Computed values

- aluminum oxide Al2O3 in #160, Pb_Al center (6-fold site), sublattice concentration 1/14: SevenNet-0 (machine-learned potential) substitutional energy 5.80 eV
- In3Ga3P2Sb4 in #3, Sn_In center (next to 4 Sb), sublattice concentration 1/6: GGA-PBE (remark: doubtful) substitutional energy 0.25 eV
- Al2NP in R3m, Si substituting for Al (4-fold site), 1 in 26: GGA-PBE (remark: doubtful) substitutional energy 0.19 eV
- ordered Sc0.75Al0.25N in #166, Ge_Al center, sublattice concentration 1/4: GGA-PBEsol substitutional energy 2.89 eV
- Mg2TiGeO6 in #146, Bi_Mg center (site 1 of 2), sublattice concentration 1/8: r2SCAN meta-GGA (remark: doubtful: it includes the strain energy of another functional's geometry) substitutional energy 6.51 eV
- PtSeTe in #156, Al_Pt center, sublattice concentration 1/9: r2SCAN+D3(BJ) substitutional energy -0.35 eV
- ordered W0.5Mo0.5Se2 in #51, I_Se center (next to 2 Mo and 1 W), sublattice concentration 1/16: GGA-PBE (remark: doubtful: it includes the strain energy of another functional's geometry) substitutional energy 1.83 eV
- ordered W0.5Mo0.5SSe in #187, Sc_W center, sublattice concentration 1/4: PBE+D3(BJ) substitutional energy -0.20 eV